DFT results

Calculations on the reaction Si-C + HBr → Si-Br + H-C of one molecule with one Si-C bond in H-containing amorphous SiBCN (8 at.% H, simulated as Si28B24N54C8H10) (for one 1.93 Å Si–C bond selected for low transition-state energy, attacked Si coordinated by 3 N and 1 C, leaving C by 2 B and 2 Si, at 95°, 112° and 129° to the breaking bond) with r2SCAN+rVV10 (remark: this method missed its lab check on reaction energies; the glass is a bond-switching model; this glass's gap and easiest reactions may be those of defects) yield a ΔG_rxn (25 °C, each gas at 1 bar) of 0.23 eV, a ΔG_rxn (400 °C, each gas at 1 bar) of 0.85 eV and a ΔG_rxn (900 °C, each gas at 1 bar) of 1.65 eV. With r2SCAN+rVV10, we obtain for the reaction Al-O + H2O → Al-OH + H-O of one molecule with one Al-O bond in amorphous Al2SiO5 (at one 1.7 Å bond picked for a low transition state and for a low product, with the attacked Al bonded to 4 O, and the leaving O to 2 Al at an angle of 126° to the bond) (remark: this method missed its lab check on reaction energies; a learned potential made the glass; other bonds change too; the search is unsure in glasses with a metal; the attacked bond doesn't fully break) a ΔG_rxn (25 °C, each gas at 1 bar) of -1.28 eV, a ΔG_rxn (400 °C, each gas at 1 bar) of -0.64 eV and a ΔG_rxn (900 °C, each gas at 1 bar) of 0.18 eV.